Computed values

Formula  Space group  Case  Theory  Result
La6SnSb5  C2/m  121Sb Mössbauer spectrum  r2SCAN+rVV10  mean IS (vs. InSb) 0.92 mm/s
RbHg2O2  P-1  -  r2SCAN shifted to the HSE06 gap  refractive index n for 589 nm light polarised at 50° to the c axis 2.18; refractive index n at 34° from [100] (λ = 589 nm) 2.19; index of refraction at 589 nm along a principal axis tilted 34° from b 2.54
Pd3Cu2Au4  C2/m  -  r²SCAN  elastic constant C46 0.5 GPa
Rb2Na3I5  C2/m  -  r2SCAN+rVV10 shifted to the HSE06 gap  photon energy hν at the 1 per micron onset of direct absorption 4.69 eV; calculated energy difference ΔE (absorption onset minus band gap) 0.12 eV; photon energy hν at the 10 per micron onset of direct absorption 5.59 eV; α_direct at λ = 589 nm 0.00 per μm; ideal solar cell efficiency η (thickness L = 0.5 μm, direct absorption) 0.0 %
Sr2AgCuSe2F2  P-4m2  -  r2SCAN shifted to the HSE06 gap  calculated energy difference ΔE (absorption onset minus band gap) 0.04 eV; photon energy hν at the 10 per micron onset of direct absorption 3.72 eV; α_direct at λ = 589 nm 0.00 per μm; ideal solar cell efficiency η (thickness L = 0.5 μm, direct absorption) 16.9 %
ScZn4Ga  P6/mmm  -  r²SCAN  Sc 3d projected DOS at the Fermi level (states/eV per Sc atom) 0.81; Zn 3d projected DOS at the Fermi level (states/eV per Zn atom) 0.010; Ga 4s projected DOS at the Fermi level (states/eV per Ga atom) 0.061; Ga 4p projected DOS at the Fermi level (states/eV per Ga atom) 0.29
CaAu4ZnAl2  R-3m  -  r²SCAN  Ca 3d projected DOS at the Fermi level (states/eV per Ca atom) 0.36; Au 5d projected DOS at the Fermi level (states/eV per Au atom) 0.077; Zn 3d projected DOS at the Fermi level (states/eV per Zn atom) 0.005; Al 3p projected DOS at the Fermi level (states/eV per Al atom) 0.39
ScNb2C2  C2/c  -  r²SCAN  ħω_p 2.80 eV; Fermi velocity vF (rms) 3.38 ×10⁵ m/s; figure of merit ρ0λ 23.0 ×10⁻¹⁶ Ω m²; smallest intraband plasma frequency 2.21 eV; max. plasma freq. 3.70 eV; resistivity–mean free path product along the best axis 14.1 ×10⁻¹⁶ Ω m²
C6H16Cl4MnN2  P2_1/m  -  r2SCAN+rVV10 shifted to the HSE06 gap  photon energy hν at the 1 per micron onset of direct absorption 6.00 eV; calculated energy difference ΔE (absorption onset minus band gap) 0.01 eV; photon energy hν at the 10 per micron onset of direct absorption 6.32 eV; α_direct at λ = 589 nm 0.00 per μm; ideal solar cell efficiency η (thickness L = 0.5 μm, direct absorption) 0.0 %
TaWGe  P-62m  -  r²SCAN  first-neighbor distance r(W–Ge) 2.49 Å; first-neighbor distance r(Ta–Ge) 2.72 Å
Rb3CrPu2Se6  C2/m  -  r2SCAN+rVV10  average electron effective mass 2.50 m_0
La2Co2Ga  P4/mbm  -  r²SCAN  total magnetic moment per atom 0.00 μB per atom
PtV2S6  C2/m  -  r2SCAN+rVV10  maximum ρλ over the transport axes 157 ×10⁻¹⁶ Ω m²
GaSbO4  I41md  -  r²SCAN  4s orbital population per Ga atom (occupied states) 0.5; DOS-weighted average of E − E_VBM over occupied Ga 4s states -6.29 eV; 4p orbital population per Ga atom (occupied states) 0.7; DOS-weighted average of E − E_VBM over occupied Ga 4p states -4.05 eV; 5s orbital population per Sb atom (occupied states) 0.7; DOS-weighted average of E − E_VBM over occupied Sb 5s states -8.60 eV
NaCa2AcO4  I4/mmm  -  r²SCAN  ab-plane hole mass 0.52 m_0; c-axis hole mass mh,c 47 m_0
Ca4PdAu3  I4/mmm  -  r²SCAN  magnitude of the Pd quadrupole coupling constant 17.9 MHz; highest NQR transition frequency for Pd 5.36 MHz
Ca2Te2O7  Cm  -  r2SCAN + spin-orbit coupling  valence-band spin splitting Δv 5 meV; spin splitting of the conduction band 14 meV; conduction-band spin-splitting constant α 0.15 eV Å
Rb2SnSeS2  C2/m  -  r2SCAN+rVV10  valence-band separation Ev1 − Ev2 0.09 eV
La2Ti3O9  P6_3/m  -  r²SCAN  DOS effective mass md* of the conduction band 17 m_0; Nc at room temperature 1.8e+21 per cm³; energy separation between the two lowest conduction bands 0.00 eV; hole effective mass mp* 3.9 m_0; hole density-of-states effective mass 5.7 m_0; effective density of states at the valence band edge at room temperature 3.5e+20 per cm³
CaLuAl3O7  P21  -  r2SCAN shifted to the HSE06 gap  refractive index n at 4° from [100] (λ = 589 nm) 1.74; refractive index along the b axis at 589 nm 1.74; refractive index (589 nm, nearly ⊥ ab plane) 1.75
Sr2CdZn4Sn3  P-4m2  -  r²SCAN  ħω_p 4.15 eV; Fermi velocity vF (rms) 7.57 ×10⁵ m/s; figure of merit ρ0λ 23.4 ×10⁻¹⁶ Ω m²; smallest intraband plasma frequency 1.93 eV; max. plasma freq. 4.89 eV; resistivity–mean free path product along the best axis 17.3 ×10⁻¹⁶ Ω m²
HfCo6Ga6  Immm  -  r²SCAN  DOS(EF) 0.25 per eV per atom
HfZr2Mn8Al  P3m1  -  r²SCAN  maximum ρλ over the transport axes 64.1 ×10⁻¹⁶ Ω m²
Sr7ZrSi6O21  R-3  -  r²SCAN  shear modulus of elasticity 43.1 GPa; elastic modulus 111 GPa; Poisson's ratio 0.29; mass per unit volume 3.95 g/cm³; hydrostatic bulk modulus 88.4 GPa; AU 0.30